DFT results

Compound, Symmetry, Theory, Remark, Formation energy per atom [eV/atom]
NaPtAgGe2, I-4m2, HSE, -, -0.21
AsBiGa2O8, Cmmm, LDA, -, -1.50
Cu3Mo4Pt, Fmm2, GGA-PBEsol, -, 0.08
Rb3ICl2F6, C2/m, vdW-DF2, doubtful: it relaxed to a cell whose proportions differ from the given one's by over 8%, -1.97
BaIrO6Pd, P312, MS1, -, -1.22
BeHgMg2S3Te3Zn2, P1, LDA, doubtful: it includes the strain energy of another functional's geometry, -0.71
CNNbTa, P31m, PET-OMat-S (machine-learned potential), -, -0.70
MoCu, P63/mmc, r²SCAN, -, 1.05
Ga4PAsSb2, Amm2, r²SCAN+D4, -, -0.29
Ag2LaSi2Sr, P-3m1, HSE, -, -0.47
Al2Cu2Pt, Cm, HSE, -, -0.59
Ga2Al2As3P, R3m, HSE, doubtful: it includes the strain energy of another functional's geometry, -0.56
ordered InP0.4As0.6, Cm, LDA, doubtful: it includes the strain energy of another functional's geometry, -0.21
AlGa4Ni6Si, I4/mmm, GGA-PBEsol, -, -0.48
ordered Ga0.5Al0.5BP2, Amm2, LDA, -, -0.23
VIrRh, P63/mmc, LDA, doubtful: it includes the strain energy of another functional's geometry, -0.37
AgCu2Sn, P4mm, PET-OMat-S (machine-learned potential), -, 0.08
As2Bi3La6Sb, C2/m, optB88-vdW, doubtful: it includes the strain energy of another functional's geometry, -1.28
MgZn2Se3, P3m1, LDA, -, -0.83
AgRe3, Cmmm, r²SCAN, -, 0.44
BeCu2SnTe4, I-42m, r²SCAN, -, -0.23
AlFe2Ni2, R-3m, LDA, doubtful: it includes the strain energy of another functional's geometry, -0.20
KRbSnCl6, P3m1, LDA, doubtful: it includes the strain energy of another functional's geometry, -1.63
InNiPt2, P4/mmm, r²SCAN, -, -0.36
CaK2S4Ti, P2/m, PET-OMat-S (machine-learned potential), -, -1.47
Zn4SiGeO8, F-43m, LDA, doubtful: it includes the strain energy of another functional's geometry, -2.05
Cd2Mg3STe4, R3m, LDA, doubtful: it includes the strain energy of another functional's geometry, -0.67
HfMgPd2, Fm-3m, SCAN+rVV10, -, -0.80
MoNbSi8W2, Cmmm, PET-OMat-S (machine-learned potential), -, -0.40
C4CdN4PbS4, C2, SevenNet-l3i5 (machine-learned potential), -, 0.06
Fe2Ni3, I4/mmm, MACE-MPA-0 (machine-learned potential), -, -0.05
AgAl2MgSr, Imm2, TPSS, -, -0.19